Computed values

Q: What does LAK on r2SCAN geometries give for a Ga atom (neighbours O at 1.78, 1.86 and 1.89 Å; nearest metal In at 2.89 Å; 1.71 Å from the defect) with the most spin in its sphere at an O vacancy (charge +1; the missing O was bonded to 1 In and 2 Ga; nearest metals Ga at 1.7 Å, In at 1.8 Å, Ga at 2.5 Å, Zn at 3.4 Å and In at 3.4 Å) in underdense amorphous InGaZnO4 of density 5.53 g/cm³ (remark: not checked against measurements; a learned potential made the glass; the isotropic part lacks core polarization; this form is never the stable one in HSE06)?
A: The ⁶⁹Ga Fermi-contact hyperfine constant is 1196 MHz, the smallest-magnitude principal value of the ⁶⁹Ga hyperfine tensor is 1131 MHz, the principal ⁶⁹Ga HFCC (middle in magnitude) is 1133 MHz and the ⁶⁹Ga HFC tensor principal value of greatest magnitude is 1323 MHz.

Q: What does DFT (r2SCAN) give for a Ga atom (neighbours O at 1.84, 1.85, 1.89 and 1.91 Å; nearest metal Ga at 3.11 Å; 3.72 Å from the defect) at an O vacancy holding one H (charge 0; as H on metal; the missing O was bonded to 3 Ga; nearest metals Ga at 1.8 Å, Ga at 2.2 Å, Ga at 2.2 Å, Ga at 3.0 Å and Ga at 3.2 Å) in amorphous Ga2O3 (remark: not checked against measurements; a learned potential made the glass; this method's Ga and In couplings were 30 to 70% too small in two measured radicals; the isotropic part lacks core polarization; this form is never the stable one in HSE06)?
A: The ⁶⁹Ga Fermi-contact hyperfine constant is 56.6 MHz, the smallest-magnitude principal value of the ⁶⁹Ga hyperfine tensor is 55.4 MHz, the principal ⁶⁹Ga HFCC (middle in magnitude) is 55.9 MHz and the ⁶⁹Ga HFC tensor principal value of greatest magnitude is 58.5 MHz.

Q: What does LAK on r2SCAN geometries give for a Ga atom (neighbours O at 1.84, 1.85, 1.90 and 2.28 Å; nearest metal Ga at 2.96 Å; 2.5 Å from the defect) with the most spin in its sphere at an O vacancy (charge +1; the missing O was bonded to 2 Ga and 1 Zn; nearest metals Ga at 1.7 Å, Ga at 2.5 Å, Zn at 2.8 Å, Ga at 3.4 Å and Ga at 3.6 Å) in amorphous Ga-Zn oxide (Ga:Zn = 5:1) (remark: not checked against measurements; a learned potential made the glass; it may ionize in a larger cell; the isotropic part lacks core polarization; this form is never the stable one in HSE06)?
A: The ⁶⁹Ga Fermi-contact hyperfine constant is 1643 MHz, the smallest-magnitude principal value of the ⁶⁹Ga hyperfine tensor is 1598 MHz, the principal ⁶⁹Ga HFCC (middle in magnitude) is 1601 MHz and the ⁶⁹Ga HFC tensor principal value of greatest magnitude is 1729 MHz.

Task: estimate the HSE06 on r2SCAN geometries result for a Ga atom (neighbours O at 1.77, 1.83 and 1.93 Å; H at 1.75 Å; nearest metal Ga at 3.14 Å; 1.75 Å from the defect) with the most spin in its sphere at an O vacancy holding two H (charge +1; as H2; the missing O was bonded to 1 In and 2 Ga; nearest metals Ga at 1.9 Å, Ga at 2.2 Å, In at 2.4 Å, Ga at 3.3 Å and Ga at 3.6 Å) in amorphous InGaO_x (In/Ga = 1/5) (remark: not checked against measurements; a learned potential made the glass; this method's Ga and In couplings were 30 to 70% too small in two measured radicals; the isotropic part lacks core polarization; this form is never the stable one in HSE06).
Answer: ⁶⁹Ga Fermi-contact hyperfine constant 1309 MHz, smallest-magnitude principal value of the ⁶⁹Ga hyperfine tensor 1238 MHz, principal ⁶⁹Ga HFCC (middle in magnitude) 1240 MHz and ⁶⁹Ga HFC tensor principal value of greatest magnitude 1449 MHz